Computed values

## LaYGa2O6 (P3m1)
MACE-MPA-0 (machine-learned potential) results
volume: 12.6 Å³ per atom

## InB₂P₂As (I-4m2)
DFT-PBEsol results
volume: 16.1 Å³ per atom